First-principles data

Crystal; Space group; Case; Method; Remark; Result; measured
IrCo3Si4; R3; +2% uniaxial strain along [0001]; PBE; -; lowest optical phonon at the zone centre (negative if imaginary) 126.8 cm⁻¹; -
trigonal Ge1 Si1; P3m1, no. 156; under biaxial strain of +2.4% in the (0001) plane; Tersoff (force field); -; lowest optical phonon at the zone centre (negative if imaginary) 94.94 cm⁻¹; -
tetragonal As1 B3 P2; I-4m2, no. 119; +1% uniaxial strain parallel to [100]; PBEsol; -; lowest optical phonon at the zone centre (negative if imaginary) 208.7 cm⁻¹; -
scheelite HfGeO4; -; +2.25% strain along [110], no Poisson relaxation; SevenNet-0 (machine-learned potential); -; lowest optical phonon at the zone centre (negative if imaginary) 118.7 cm⁻¹; -
orthorhombic Ge1 Hf2 Ni2 Si1; Pmn2_1, no. 31; -; MACE-MPA-0 (machine-learned potential); -; lowest optical phonon at the zone centre (negative if imaginary) 76.92 cm⁻¹; -
tetragonal Al2 Ba1 Ca3 Nb2 O12; I4mm, no. 107; -; SevenNet-l3i5 (machine-learned potential); -; lowest optical phonon at the zone centre (negative if imaginary) -167.9 cm⁻¹; -
orthorhombic C4 Pb1 Si3; Pmm2, no. 25; -; PBE+D3(BJ); -; lowest optical phonon at the zone centre (negative if imaginary) 133.8 cm⁻¹; -
hexagonal Ca1 Ir6 Si4 Zr1; P6/mmm, no. 191; -; MACE-MPA-0 (machine-learned potential); -; lowest optical phonon at the zone centre (negative if imaginary) -107.2 cm⁻¹; -
tetragonal Hg1 S1 Te1 Zn1; P-4m2, no. 115; -; MACE-MPA-0 (machine-learned potential); -; lowest optical phonon at the zone centre (negative if imaginary) 15.25 cm⁻¹; -
CuBr; P4/nmm; on the lattice of CuI; PET-MAD-S 1.6+D3(BJ) (machine-learned potential); -; lowest optical phonon at the zone centre (negative if imaginary) -26.54 cm⁻¹; -
rhombohedral Ag4 Be1 O6; R-3m, no. 166; -; SevenNet-l3i5 (machine-learned potential); -; lowest optical phonon at the zone centre (negative if imaginary) -294.1 cm⁻¹; -
CaF2; P42/mnm; -; PBE; -; "lowest optical phonon at the zone centre (negative if imaginary) 58.56 cm⁻¹; mean electronic relative permittivity 2.076; long-wavelength refractive index (mean over directions) 1.441; birefringence (extraordinary less ordinary index) 0.035"; "CaF2 (Fm-3m): size of the birefringence = 0.0025 (evaporated film, from columnar microstructure, optic axis normal to film); CaF2 (fluorite, Fm-3m): electronic permittivity = 2.06 (above 10^12 Hz), refractive index = 1.431 (at 760.8 nm, 293 K)"
rhombohedral Ba1 Cl2 F2 Zn1; R-3m, no. 166; -; PET-MAD-S 1.6+D3(BJ) (machine-learned potential); -; lowest optical phonon at the zone centre (negative if imaginary) -176.0 cm⁻¹; -
Cd3HgTe4; P3m1; -; Stillinger-Weber (force field); -; lowest optical phonon at the zone centre (negative if imaginary) 31.56 cm⁻¹; -
tetragonal Al3 Ni1 Ru1; I4mm, no. 107; -; SevenNet-l3i5 (machine-learned potential); -; lowest optical phonon at the zone centre (negative if imaginary) 104.4 cm⁻¹; -
orthorhombic N3 Sc2 Y1; Immm, no. 71; at 8 gigapascals; PBE; -; lowest optical phonon at the zone centre (negative if imaginary) 180.1 cm⁻¹; -
trigonal C3 Si3 Sn1 Ta1; P3m1, no. 156; -; PET-OMAD-S (machine-learned potential); -; lowest optical phonon at the zone centre (negative if imaginary) -32.72 cm⁻¹; -
orthorhombic Cu1 O1 S1 Y1; Pmm2, no. 25; under biaxial strain of +1.6% in the (001) plane; PBEsol; -; lowest optical phonon at the zone centre (negative if imaginary) 87.86 cm⁻¹; -
rhombohedral F1 H6 Na1 O6 Se1; R3, no. 146; -; SevenNet-0 (machine-learned potential); -; lowest optical phonon at the zone centre (negative if imaginary) 127.3 cm⁻¹; -
tetragonal Cd4 Hg1 Te5; I-4, no. 82; -; PET-OMat-S (machine-learned potential); -; lowest optical phonon at the zone centre (negative if imaginary) 30.54 cm⁻¹; -
Bi2Sb2Se3Te3; Cm; at 4.5 GPa; PBE+D3(BJ); -; lowest optical phonon at the zone centre (negative if imaginary) 34.41 cm⁻¹; -
tetragonal As1 Ga2 In1 P2; I-4m2, no. 119; -; PET-OMAD-S (machine-learned potential); -; lowest optical phonon at the zone centre (negative if imaginary) 65.44 cm⁻¹; -
hexagonal Cr1 N1; P-6m2, no. 187; -; PET-MAD-S 1.6 (machine-learned potential); -; lowest optical phonon at the zone centre (negative if imaginary) 387.8 cm⁻¹; -
monoclinic Mo1 S2 Se2 W1; Cm, no. 8; +1.6% strain along [010], no Poisson relaxation; PBE+D3(BJ); -; "lowest optical phonon at the zone centre (negative if imaginary) 114.2 cm⁻¹; mean electronic relative permittivity 13.19; long-wavelength refractive index (mean over directions) 3.631"; -
orthorhombic Ag1 As1 O4 Pt2; Immm, no. 71; -; MACE-MPA-0 (machine-learned potential); doubtful: it relaxed to a cell whose proportions differ from the given one's by over 8%; lowest optical phonon at the zone centre (negative if imaginary) -220.1 cm⁻¹; -
orthorhombic Cd1 S1 Se1 Zn1; Pmc2_1, no. 26; +2.4% strain along [010], no Poisson relaxation; PBEsol; -; lowest optical phonon at the zone centre (negative if imaginary) 37.02 cm⁻¹; -
orthorhombic Li3 Se2 Ta1 Te2; Cmm2, no. 35; -; PET-OMat-S (machine-learned potential); -; lowest optical phonon at the zone centre (negative if imaginary) 37.55 cm⁻¹; -
ScYAl2O6; P-3m1; -; PBEsol; -; lowest optical phonon at the zone centre (negative if imaginary) 121.0 cm⁻¹; -
hexagonal CsMgCl3; P6_3/mmc, no. 194; (0001)-plane biaxial strain: -3.6%, cell clamped out of plane; PBE; -; "lowest optical phonon at the zone centre (negative if imaginary) 35.23 cm⁻¹; mean electronic relative permittivity 2.761"; -
rhombohedral Si2 Sr1; R-3m, no. 166; same cell size and shape as CaSi2; PBEsol; -; lowest optical phonon at the zone centre (negative if imaginary) 155.5 cm⁻¹; -
tetragonal Ge1 Si3; P-4m2, no. 115; -; PET-OMat-S (machine-learned potential); -; lowest optical phonon at the zone centre (negative if imaginary) 127.9 cm⁻¹; -
nitratine (NaNO3); -; under biaxial strain of -3% in the (0001) plane; PBE+D3; -; lowest optical phonon at the zone centre (negative if imaginary) 29.12 cm⁻¹; -